Simulation summary

At the r2SCAN ΔSCF on r2SCAN+rVV10 geometries level, a surface Ta atom (bonded to 5 N, and to N of the adsorbate; 0.3 Å below the adsorbate-free surface's top heavy atom; Ta-N 2.21 to 2.48 Å, Ta-adsorbate N 1.99 Å; one of 2 alike) beside reacted W(NtBu)2(NMe2)2 (split into C10H24N3W (on N and Ta) and C2H6N (on Ta)) on bare cubic TaN(100), distorted (coverage 0.65 per nm²) (remark: its lab check passed, but had no case like this; the thin slab distorts; the surface is metastable, as it has a lower form; the slab is probably too thin, so it may be 0.4 eV off; other products may be lower) shows an E_B(Ta 4f7/2) − E_B(substrate Ta 4f7/2) of 0.13 eV, a Ta 4f7/2 XPS shift due to initial-state effects, measured from the substrate's own peak of -0.29 eV and a final-state contribution to the Ta 4f7/2 core-level shift relative to the substrate peak of 0.42 eV.